Computed values

With HISS, we obtain for the (101) surface of Ta2Ge [I4/mcm] (8.0 Å film) a work function Φ of 4.00 eV. Calculations on the (100) surface of CsCo2S2 [I4/mmm] (5.6 Å film) with r²SCAN (remark: doubtful) yield a work function Φ of 3.15 eV. Calculations on the AuPt₂Ca₃ (100) surface [Cmmm, orthorhombic] (slab thickness = 4.9 Å) with r²SCAN (remark: doubtful) yield a work function Φ of 2.69 eV. With HSE, we obtain for the NiIr₂Ru₃ (112̄0) surface [P3m1, trigonal] (slab thickness = 8.1 Å) a work function Φ of 4.52 eV. Calculations on the GaHf₂C (112̄0) surface [R3̄m, rhombohedral] (slab thickness = 9.8 Å) with GGA-PBEsol yield a work function Φ of 3.46 eV. With r²SCAN, we obtain for a (100) thin film of Pd₈Nb (around 8 Å thick, {110} surface in the parent cubic setting, substitutional Ni on the outermost Pd sites) (remark: doubtful) a work function Φ of 4.43 eV. With HSE12s+SOC, we obtain for a (101̄0) thin film of Sn₂In₃PtY₃ (slab thickness of about 13 Å, surface indexed in the ordered cell) a work function Φ of 3.56 eV. Calculations on the Zn₄RuLa₂ (100) surface [P4/nmm, tetragonal] (slab thickness = 7.1 Å) with optPBE-vdW yield a work function Φ of 3.80 eV. Calculations on the Al₃Sc₅ (100) surface [I4/mmm, tetragonal] (slab thickness = 10.9 Å) with GGA-PBEsol yield a work function Φ of 3.51 eV. Calculations on a (100) thin film of ZnRuBaP (thickness t ≈ 8 Å (ordered-cell indices), Os substitution at the outermost Ru sites) with TASK yield a work function Φ of 2.26 eV. Calculations on the (100) surface of MgHfBi [P4/nmm] (6.5 Å film) with vdW-DF3-opt1 yield a work function Φ of 4.06 eV. Calculations on the InCuSc (112̄0) surface [P6₃/mmc, hexagonal] (slab thickness = 9.0 Å) with BEEF-vdW yield a work function Φ of 4.40 eV. Calculations on the InAg₃ (100) surface [Pmmn, orthorhombic] (slab thickness = 7.1 Å) with OFR2 yield a work function Φ of 4.36 eV. With DFT-LDA, we obtain for the ZnCaSi (112̄0) surface [P6₃/mmc, hexagonal] (slab thickness = 10.4 Å) a work function Φ of 3.70 eV. With HSE, we obtain for the (101) surface of Ir8Pt [I4/mmm] (3.5 Å film) a work function Φ of 5.12 eV. With HSE12s+SOC, we obtain for a sheet of ScTeSe4 [C2/m] (3 layers) (remark: doubtful: the cells may differ in a second way, such as a distortion that only some of them made, so their differences needn't come from the stated change) a work function Φ of 6.09 eV. Calculations on the (010) surface of Mg2Ir2Al [Immm] (8.3 Å film) with WC yield a work function Φ of 4.03 eV. With SG4, we obtain for the SnNiCuAg (100) surface [Ama2, orthorhombic] (slab thickness = 8.7 Å) a work function Φ of 4.50 eV. Calculations on a (010) thin film of Ag₂FeLa₅ (slab thickness of about 12 Å, surface indexed in the ordered cell) with DFT-LDA yield a work function Φ of 3.29 eV. With r²SCAN, we obtain for the RuB (101̄0) surface [P6₃/mmc, hexagonal] (slab thickness = 4.9 Å) a work function Φ of 5.21 eV. Calculations on the (100) surface of Zr4CoPt [I422] (13.0 Å film) with DFT-LDA yield a work function Φ of 2.56 eV. With MGGAC, we obtain for a (11-20) film of LiZrSe2 (about 11 Å thick) a work function Φ of 4.26 eV. Calculations on the CoZrMg (110) surface [Cmcm, orthorhombic] (slab thickness = 12.4 Å) with HSE yield a work function Φ of 2.78 eV. With r²SCAN, we obtain for the Sn₂RuY (001) surface [Cmcm, orthorhombic] (slab thickness = 14.7 Å) a work function Φ of 4.10 eV. With GGA-PBEsol, we obtain for the ZnCuIr₂ (110) surface [P4mm, tetragonal] (slab thickness = 5.7 Å) a work function Φ of 5.11 eV. With GGA-PBEsol, we obtain for a (110) thin film of MoWNb₂ (thickness ~9 Å, Ta replacing the outermost Mo atoms) a work function Φ of 4.72 eV. Calculations on the PtCoLa₂Ge₄ (010) surface [Amm2, orthorhombic] (slab thickness = 6.4 Å) with GGA-PBEsol yield a work function Φ of 3.81 eV. Calculations on a (110) thin film of Ir₂Sc₃Mg (thickness t ≈ 9 Å (ordered-cell indices), Ni substitution at the outermost Ir sites) with r²SCAN yield a work function Φ of 3.55 eV. Calculations on the Ga₂IrLa₅ (010) surface [Pbam, orthorhombic] (slab thickness = 6.0 Å) with GGA-PBEsol yield a work function Φ of 2.67 eV. With HISS, we obtain for the As_Te defect (next to 3 Hf) in a sheet of SnHf₃Se₆Te₂ (substitution level 1/6) (remark: doubtful) a work function Φ of 6.20 eV. Calculations on the GaInSc₄N₂ (112̄0) surface [P6̄m2, hexagonal] (slab thickness = 4.8 Å) with DFT-LDA yield a work function Φ of 3.37 eV. Calculations on the AgMg₃Sr₄ (110) surface [P4/mmm, tetragonal] (slab thickness = 14.3 Å) with vdW-DF3-opt2 yield a work function Φ of 3.03 eV.